Al4Sb3As [P-43m] by B3PW91 => theoretical Eg (direct) 2.134 eV
Y2CdZrO6 [P21/c] by DFT (PBEsol) => mh* (harmonic average over directions) 1.311 m₀
Si [C2/m], +0.8% biaxial strain in the (001) plane by DFT (PBE) => theoretical band gap 0.23 eV [experiment: unstrained Si (diamond, Fd-3m): band gap = 1.14 eV (298 K)]
ordered W₀.₇₅Mo₀.₂₅Se₂ [P-6m2], ε_[11-20] = +3%, uniaxial by r2SCAN+rVV10 => theoretical band gap 0.94 eV
Mo₃SnSe₈ [Pmm2] by rev-vdW-DF2 => atomic volume 22.0 A^3/atom
InScMn₂O₆ [P-3m1], -2.4% (0001) biaxial strain by PET-OMat-S (machine-learned potential) => atomic volume 11.6 A^3/atom
La₂AsN₂ [I4/mmm], at 2 gigapascals by r2SCAN meta-GGA (remark: doubtful) => DOS within ~0.2 eV of EF 0.842 states/eV per atom
GeTiO₄ [Cmmm], in the unit cell of GeSiO₄ by DFT (PBEsol) (remark: without LO-TO splitting) => ω_max(Γ) 988 1/cm